With DFT (PBE), we obtain for a (11-20)-oriented surface of trigonal CNbTa [P3m1, No. 156] (film thickness 6.3 Å) a near-Fermi-level density of states (DOS, window half-width ≈ 0.2 eV) of 0.942 states/eV per atom.

Calculations on a (110)-oriented surface of fcc Ca [Fm-3m, No. 225] (film thickness 9.6 Å) with WC yield a near-Fermi-level density of states (DOS, window half-width ≈ 0.2 eV) of 1.374 states/eV per atom.

With DFT (PBE), we obtain for orthorhombic TaW [Cmmm, No. 65] a near-Fermi-level density of states (DOS, window half-width ≈ 0.2 eV) of 0.722 states/eV per atom and a Fermi-surface average of vF of 6.547 10⁵ m/s.

With DFT (LDA), we obtain for monoclinic ordered Hf0.5Zr0.5H2 [C2/m, No. 12] a near-Fermi-level density of states (DOS, window half-width ≈ 0.2 eV) of 0.199 states/eV per atom.

Calculations on the (110) surface of TiNbC2 [P4/mmm] (11.0 Å film) with DFT (PBEsol) yield a near-Fermi-level density of states (DOS, window half-width ≈ 0.2 eV) of 0.345 states/eV per atom.

Calculations on a (110) thin film of BC2Sc2 (ca. 9 Å thick, outermost scandium exchanged for gallium) with DFT (PBEsol) yield a near-Fermi-level density of states (DOS, window half-width ≈ 0.2 eV) of 0.342 states/eV per atom.

Calculations on a (010)-oriented surface of monoclinic Ag2Al3Co2 [Cm, No. 8] (film thickness 5.7 Å) with PW91 yield a near-Fermi-level density of states (DOS, window half-width ≈ 0.2 eV) of 0.958 states/eV per atom.

With DFT (PBE), we obtain for a (001) thin film of CdO (ca. 12 Å thick, outermost cadmium exchanged for copper) a near-Fermi-level density of states (DOS, window half-width ≈ 0.2 eV) of 0.704 states/eV per atom.